[r2SCAN meta-GGA] monoclinic SbB3O6 in C2, no. 5 (remark: signs depend on the cell's orientation): Pockels coefficient (r61) = -3.94 pm/V, Pockels coefficient (r43) = -2.88 pm/V, Pockels coefficient (r63) = 2.87 pm/V, Pockels coefficient (r41) = 2.39 pm/V, Pockels coefficient (r12) = -1.79 pm/V, Pockels coefficient (r22) = -1.50 pm/V
[r2SCAN and r2SCAN+rVV10] tetragonal Ba4BiPO in I4mm, no. 107 (remark: signs depend on the cell's orientation): Pockels coefficient (r33) = -5.10 pm/V, Pockels coefficient (r51) = 4.61 pm/V, Pockels coefficient (r13) = 3.61 pm/V
[r2SCAN meta-GGA] rhombohedral Lu2(CN2)3 (lutetium carbodiimide) in R32, no. 155 (remark: signs depend on the cell's orientation): Pockels coefficient (r11) = -3.85 pm/V, Pockels coefficient (r41) = 0.11 pm/V
[r2SCAN meta-GGA] monoclinic Ba2Si3O8 (dibarium trisilicate) in P21, no. 4 (remark: signs depend on the cell's orientation): Pockels coefficient (r22) = -0.22 pm/V, Pockels coefficient (r63) = 0.14 pm/V, Pockels coefficient (r43) = 0.13 pm/V, Pockels coefficient (r41) = 0.11 pm/V, Pockels coefficient (r12) = 0.06 pm/V, Pockels coefficient (r61) = -0.01 pm/V
[r2SCAN and r2SCAN+rVV10] AgGaTeSe in Cc (remark: signs depend on the cell's orientation): Pockels coefficient (r62) = 0.79 pm/V, Pockels coefficient (r21) = 0.68 pm/V, Pockels coefficient (r11) = 0.68 pm/V, Pockels coefficient (r33) = -0.22 pm/V
[r2SCAN and r2SCAN+rVV10] Ge2TeS2 in Cc (remark: signs depend on the cell's orientation): Pockels coefficient (r62) = 15.8 pm/V, Pockels coefficient (r21) = 14.9 pm/V, Pockels coefficient (r11) = 8.78 pm/V, Pockels coefficient (r53) = -3.03 pm/V, Pockels coefficient (r31) = -2.77 pm/V, Pockels coefficient (r13) = -2.62 pm/V
[r2SCAN meta-GGA] triclinic CeHf3O8 in P1, no. 1 (remark: signs depend on the cell's orientation): Pockels coefficient (r53) = 0.56 pm/V, Pockels coefficient (r41) = 0.44 pm/V, Pockels coefficient (r63) = 0.37 pm/V, Pockels coefficient (r52) = 0.28 pm/V, Pockels coefficient (r42) = -0.14 pm/V, Pockels coefficient (r23) = 0.06 pm/V
[r2SCAN and r2SCAN+rVV10] TiP2Se6 in R3 (remark: signs depend on the cell's orientation): Pockels coefficient (r22) = -2.68 pm/V, Pockels coefficient (r33) = -1.51 pm/V, Pockels coefficient (r41) = 0.46 pm/V, Pockels coefficient (r13) = 0.13 pm/V, Pockels coefficient (r11) = -0.09 pm/V, Pockels coefficient (r51) = 0.08 pm/V
[r2SCAN meta-GGA] hexagonal RbMg(CO3)F in P-62m, no. 189 (remark: signs depend on the cell's orientation): Pockels coefficient (r11) = 1.05 pm/V
[r2SCAN meta-GGA] Be2Sn2As3P in C2 (remark: signs depend on the cell's orientation): Pockels coefficient (r63) = 0.33 pm/V, Pockels coefficient (r22) = 0.00 pm/V
[r2SCAN and r2SCAN+rVV10] triclinic ZnAl2Te3Se in P1, no. 1 (remark: signs depend on the cell's orientation): Pockels coefficient (r21) = -0.17 pm/V, Pockels coefficient (r31) = -0.15 pm/V, Pockels coefficient (r62) = -0.12 pm/V, Pockels coefficient (r61) = 0.08 pm/V, Pockels coefficient (r12) = 0.06 pm/V, Pockels coefficient (r53) = -0.05 pm/V
[r2SCAN and r2SCAN+rVV10] tetragonal Ca4GeSe5 in I4, no. 79 (remark: signs depend on the cell's orientation): Pockels coefficient (r33) = -12.0 pm/V, Pockels coefficient (r51) = -4.72 pm/V, Pockels coefficient (r13) = -1.32 pm/V, Pockels coefficient (r41) = 0.59 pm/V
[r2SCAN meta-GGA] tetragonal Ag2GaBSe4 in I-4, no. 82 (remark: signs depend on the cell's orientation): Pockels coefficient (r41) = -3.26 pm/V, Pockels coefficient (r63) = -2.48 pm/V, Pockels coefficient (r51) = 2.33 pm/V, Pockels coefficient (r13) = 2.03 pm/V
[r2SCAN meta-GGA] triclinic ordered Zr0.5Ti0.5O2 in P1, no. 1 (remark: signs depend on the cell's orientation): Pockels coefficient (r31) = -0.84 pm/V, Pockels coefficient (r13) = -0.64 pm/V, Pockels coefficient (r61) = -0.62 pm/V, Pockels coefficient (r12) = -0.61 pm/V, Pockels coefficient (r41) = -0.46 pm/V, Pockels coefficient (r62) = 0.46 pm/V
[r2SCAN and r2SCAN+rVV10] monoclinic Cd3Se2S in Cc, no. 9 (remark: signs depend on the cell's orientation): Pockels coefficient (r33) = 4.19 pm/V, Pockels coefficient (r11) = -2.98 pm/V, Pockels coefficient (r62) = 2.97 pm/V, Pockels coefficient (r21) = 2.96 pm/V, Pockels coefficient (r42) = -2.13 pm/V, Pockels coefficient (r23) = -2.11 pm/V
[r2SCAN and r2SCAN+rVV10] monoclinic CaNb2F12 in C2, no. 5 (remark: signs depend on the cell's orientation): Pockels coefficient (r61) = -0.59 pm/V, Pockels coefficient (r22) = 0.37 pm/V, Pockels coefficient (r12) = -0.30 pm/V, Pockels coefficient (r41) = 0.16 pm/V, Pockels coefficient (r52) = -0.15 pm/V, Pockels coefficient (r32) = -0.08 pm/V
[r2SCAN meta-GGA] monoclinic Al7BN8 in Cm, no. 8 (remark: signs depend on the cell's orientation): Pockels coefficient (r11) = -2.31 pm/V, Pockels coefficient (r62) = 1.08 pm/V, Pockels coefficient (r21) = 0.99 pm/V, Pockels coefficient (r42) = -0.89 pm/V, Pockels coefficient (r53) = 0.84 pm/V, Pockels coefficient (r31) = 0.72 pm/V
[r2SCAN meta-GGA] CuZn3InS5 in P1 (remark: signs depend on the cell's orientation): Pockels coefficient (r11) = -1.48 pm/V, Pockels coefficient (r21) = 0.68 pm/V, Pockels coefficient (r31) = 0.68 pm/V, Pockels coefficient (r42) = 0.66 pm/V, Pockels coefficient (r53) = 0.65 pm/V, Pockels coefficient (r23) = 0.62 pm/V
[r2SCAN meta-GGA] monoclinic NaVO2F2 in P21, no. 4 (remark: signs depend on the cell's orientation): Pockels coefficient (r22) = 63.8 pm/V, Pockels coefficient (r12) = 5.50 pm/V, Pockels coefficient (r61) = 1.70 pm/V, Pockels coefficient (r52) = -1.68 pm/V, Pockels coefficient (r32) = 1.24 pm/V, Pockels coefficient (r43) = -1.23 pm/V
[r2SCAN and r2SCAN+rVV10] orthorhombic CdZn4Te4S in Imm2, no. 44 (remark: signs depend on the cell's orientation): Pockels coefficient (r13) = 3.59 pm/V, Pockels coefficient (r51) = 3.51 pm/V, Pockels coefficient (r42) = -3.48 pm/V, Pockels coefficient (r23) = -3.29 pm/V, Pockels coefficient (r33) = 0.08 pm/V
[r2SCAN meta-GGA] BiGaO2S in P4mm (remark: signs depend on the cell's orientation): Pockels coefficient (r51) = 9.28 pm/V, Pockels coefficient (r13) = 5.54 pm/V, Pockels coefficient (r33) = 0.34 pm/V
[r2SCAN meta-GGA] tetragonal La2Cu2O2TeSe in P4mm, no. 99 (remark: signs depend on the cell's orientation): Pockels coefficient (r51) = 0.96 pm/V, Pockels coefficient (r33) = 0.94 pm/V, Pockels coefficient (r13) = -0.64 pm/V
[r2SCAN meta-GGA] Cu2InAlS4 in I-4 (remark: signs depend on the cell's orientation): Pockels coefficient (r51) = 1.21 pm/V, Pockels coefficient (r13) = 1.13 pm/V, Pockels coefficient (r41) = 1.03 pm/V, Pockels coefficient (r63) = 0.98 pm/V
[r2SCAN meta-GGA] rhombohedral Ag3PO4 (silver phosphate) in R3c, no. 161 (remark: signs depend on the cell's orientation): Pockels coefficient (r13) = -3.46 pm/V, Pockels coefficient (r22) = 1.68 pm/V, Pockels coefficient (r51) = -1.13 pm/V, Pockels coefficient (r33) = -0.01 pm/V